DFT results

## AgAl5MoW in P4/mmm, biaxially strained by +1.2% in the (100) plane
GGA-PBEsol results
theoretical VBM–CBM gap: 0.00 eV

## Hf4SSe7, sheet
HSE06 results
VBM depth below vacuum: 6.16 eV

## Au3Co3O8 in R32
PET-OMat-S (machine-learned potential) results
C44: 37.90 GPa

## MoSTe in R3m, -1% uniaxial strain along [1-100]
rVV10 results
remark: without LO-TO splitting
highest-frequency Γ mode without LO–TO splitting: 392 1/cm